DFT results

crystal, case, theory, remark, isotropic ⁹¹Zr hyperfine coupling a [MHz]
monoclinic ZrO₂, "H-Ca pair (Hᵢ–Ca_Zr), charge 0, spin 1/2, about C1 symmetry, nucleus: Zr with 7 O at 2.07 to 2.23 Å, 3.56 Å from the atom with the most spin, mean of 2 alike", DD-PBE0 on HSE06 geometries, this charge is never the stable one; the isotropic part is numerically unsure by about 3 MHz; the isotropic part lacks core polarization, 4.01